Calculated properties

H-covered Si(110) surface, apart from the reacting sites, reaction SiH3* + H* → SiH2* + H2(g) (elimination from an adsorbed fragment; the group's H leaves with the other site's H) at two bonded surface atoms (Si-SiH3 and Si-H), surface supercell of 1.25 nm² by transition-state theory on HSE06-D3(BJ)//r2SCAN+rVV10 with a ωB97M-V cluster correction (remark: not checked against measurements) → log10[k(400 °C)/s⁻¹] -9.6, log10[k(600 °C)/s⁻¹] -4.4, log10[k(800 °C)/s⁻¹] -1.2, log10[k(1000 °C)/s⁻¹] 1.0